{"compound": "tetragonal ordered Sc₀.₅Al₀.₅N", "space_group": "I4₁/amd", "method": "DFT-HSE06", "calculated minimum direct band gap [eV]": 2.199}